crystal & system & theory & remark & segregation energy from an interstitial site in bulk CoSi (negative if bound) (most stable site) [eV] \\
\hline
interstitial C at the coincidence interface of B20 CoSi(001) with Ta-terminated WC-type TaN(0001) & one solute atom per 1.54 nm², matched at 8:21 surface cells, rotated by 0°, TaN strained by -0.5% and -1.5% & RPBE & not checked against measurements; an idealized interface, with no sites tried inside the TaN; the interface was relaxed in a higher electronic state & -3.41 \\
interstitial B at the coincidence interface of B20 CoSi(001) with O-terminated α-quartz SiO2(0001) & one solute atom per 1.54 nm², matched at 8:7 surface cells, rotated by 0°, SiO2 strained by 2.9% and 1.8% & r2SCAN & not checked against measurements; an idealized interface, with no sites tried inside the SiO2; the partner has distorted; the host has moments that may be an artifact; the interface was relaxed in a higher electronic state & -3.30 \\
F interstitial at the coincidence-site-lattice interface between B20 CoSi(001) and N-terminated TiN(111) & one solute atom per 1.15 nm², matched at 6:15 surface cells, rotated by 0°, TiN strained by 1.5% and -2.4% & r2SCAN & not checked against measurements; an idealized interface, with no sites tried inside the TiN; may not be fully relaxed; the host has moments that may be an artifact; the interface was relaxed in a higher electronic state & -4.25 \\
interstitial C at the coincidence interface of B20 CoSi(001) with bcc Ta(110) & one solute atom per 1.15 nm², matched at 6:15 surface cells, rotated by 1°, Ta strained by 2.7% and -3.2% & r2SCAN & not checked against measurements; an idealized interface, with no sites tried inside the Ta; the host has moments that may be an artifact; the interface was relaxed in a higher electronic state & -5.17 \\
interstitial N at the coincidence interface of B20 CoSi(001) with Ru(0001) & one solute atom per 0.96 nm², matched at 5:15 surface cells, rotated by 11.6°, Ru strained by 2.5% and -1.4% & r2SCAN & not checked against measurements; an idealized interface, with no sites tried inside the Ru; the host has moments that may be an artifact; the interface was relaxed in a higher electronic state & -2.02 \\